First-principles data

r2SCAN+rVV10//rev-vdW-DF2 gives AlHF adsorbed on Al-terminated RuAl(100) (remark: the same calculation in rev-vdW-DF2 missed its lab check) a formation energy (against Al(s) and HF(g)) of -2.05 eV.
PBEsol (partly with r2SCAN force constants) + T-matrix and Boltzmann transport gives the W_B defect in c-BN (charge-neutral, 1 unpaired spin) (remark: the same calculation in r2SCAN missed its lab check; leaves out scattering by the defect's spin or reorientation; from a small supercell, whose images affect the defect strongly; the force constants are rough; sensitive to a small gap between the defect's levels) a threshold defect concentration (lowering the lattice thermal conductivity at 300 K by 10%) of 2.5e+18 cm⁻³ and a threshold defect concentration (lowering the lattice thermal conductivity at 300 K by 50%) of 3.6e+19 cm⁻³.
r2SCAN predicts that slip by 1/2[1-10] on the (111) plane in C (Fd-3m, #227) (glide set) (remark: not checked against measurements) has a unstable stacking fault energy (relaxed only along the normal) of 14427 mJ/m², a fraction of the slip at the energy's maximum (relaxed only along the normal) of 0.5 and a greatest restoring stress (relaxed only along the normal) of 212.35 GPa.
harmonic transition-state theory on RPBE//rev-vdW-DF2 gives CHCO* → CH* + CO* on Rh(111) a log10 of the forward rate constant in s⁻¹ (200 °C) of 10.2, a log10 of the forward rate constant in s⁻¹ (300 °C) of 10.7, a log10 of the forward rate constant in s⁻¹ (400 °C) of 11.1 and a log10 of the backward rate constant in s⁻¹ (300 °C, per site at unit coverages) of 0.8.
r2SCAN-D4//PBE0-D3(BJ) predicts that the gas-phase reaction SnH3(NiPr2) → SnH3(NHiPr) + propene (remark: not checked against measurements) has an activation enthalpy at 298 K (one step) of 239.2 kJ/mol.
PBE0-D3(BJ) predicts that the gas-phase reaction CH3N(CH3)CH2CHNCH3 → CH3N(CH3)CH2CHN + CH3 (remark: not checked against measurements) has a reaction enthalpy at 298 K of 303.0 kJ/mol and a reaction entropy at 298 K and 1 bar of 162 J/(mol K).
RPBE//r2SCAN+rVV10 gives the reaction Hf(OtBu)4 → C16H35HfO4* + H* (by C-H scission; Hf(OtBu)4 = tetrakis(tert-butoxo)hafnium) on Pt (111), bare (1.67 nm² periodic slab model) (remark: not checked against measurements; its electronic state is in doubt) a reaction energy (from the separated reactants to the adsorbed products) of 2.37 eV.
DD-PBE0 on HSE06 geometries gives Cu_Zn-N_O in wurtzite ZnO (charge +2, spin 1, about Cs symmetry, nucleus: Cu with 2 O at 1.85 Å and 1 N at 1.87 Å, part of the defect, 1.87 Å from the atom with the most spin) a net spin on the atom (in its Voronoi cell) of 0.541 electrons.
PBEsol gives the band of the Ge-H stretch of GeH3 bonded to Si (one mode per cell) at the reacting site after the step GeH4(g) → GeH3* + H* (at the two atoms of one dimer (bare Si and bare Si)) on clean Si0.25Ge0.75(001)-2×1 (2.5 nm² cell) (remark: the product may have lower forms) a mean length of the stretching bonds of 1.537 Å.
r2SCAN+rVV10 gives polar orthorhombic (Pca21) HfO2 with uncompensated vacancies on 3.12% of the O sites ((001) film at -2% biaxial strain, Hf32O62 cell, single domain, axis 1 the long one and 3 along the polarization as counted from fluorite) (remark: not checked against measurements) a piezoelectric constant d33,f of a clamped film (along its normal) of -2.71 pm/V.
RPBE + a Boltzmann size-effect model predicts that AlB2-type TaB2 (P6/mmm, #191) (grain-boundary-free, perfectly rough surfaces (p = 0), orientationally averaged) (remark: not checked against measurements; its bulk resistivity comes from a calculation that missed its lab check) has a thin-film resistivity at 295 K (5 nm thick) of 17.6 μΩ cm, a thin-film resistivity at 295 K (10 nm thick) of 14.6 μΩ cm, a thin-film resistivity at 295 K (20 nm thick) of 13.1 μΩ cm and a thin-film resistivity at 295 K (50 nm thick) of 12.3 μΩ cm.
DD-PBE0 on HSE06 geometries gives a vacancy of Ge in rutile GeO2 (P42/mnm) (charge -1, spin 1/2, about Cs symmetry, nucleus: O with 1 O at 1.33 Å and 2 Ge at 1.93 to 2.03 Å, 1.33 Å from the atom with the most spin) (remark: the state is in doubt) an isotropic ¹⁷O hyperfine coupling a of -18.9 MHz, an axial ¹⁷O hyperfine coupling b (A∥ = a + 2b) of -30.4 MHz, a quadrupole coupling eQVzz/h of ¹⁷O of -12.7 MHz and a net spin on the atom (in its Voronoi cell) of 0.152 electrons.
PBE0-D3(BJ)//ωB97X-D3(BJ) predicts that the production of NH2⁻ plus Ge(NH2) by dissociative attachment of a free electron to vapor-phase Ge(NH2)2 (remark: not checked against measurements) has a thermochemical threshold energy at 0 K of 2.96 eV.
transition-state theory on RPBE//r2SCAN+rVV10 gives the reaction Si2H6(g) → Si2H5* + H* (dissociative adsorption) at the two atoms of one dimer (bare Ge and bare Ge) on chlorine-passivated (2×1) reconstruction of the germanium (001) surface, outside the reaction site (2.56 nm² simulation cell) (remark: r2SCAN+rVV10 missed its lab check on barriers) a log10 of the rate of crossing the barrier in s⁻¹ (from the gas at 1 Torr, per free site, 300 °C) of -5.0, a log10 of the rate of crossing the barrier in s⁻¹ (from the gas at 1 Torr, per free site, 400 °C) of -4.0 and a log10 of the rate of crossing the barrier in s⁻¹ (from the gas at 1 Torr, per free site, 500 °C) of -3.2.
ωB97M-V//ωB97X-D3(BJ) gives gaseous PMe(iPr) (name: isopropyl(methyl)phosphorus) (remark: not checked against measurements) an adiabatic ionization energy of 7.22 eV.
r2SCAN gives Al on Mg's site next to interstitial H in MgO (Fm-3m) (in its lowest form at each charge) (remark: the pair may not be bound; not checked against measurements) a transition level above valence band (+2/0) of 3.50 eV, a pressure coefficient of the transition level's height above the valence band (+2/0) of 11 meV/GPa and a pressure coefficient of the transition level's depth below the conduction band (+2/0) of 50 meV/GPa.